## monoclinic Ag1 Hg1 In1 Te3 (Cm), Cm order with 57% unlike pairs
TM results
theoretical band gap: 0.00 eV

## monoclinic C2 Eu1 (C2/c)
HSE results
remark: doubtful
theoretical band gap: 0.26 eV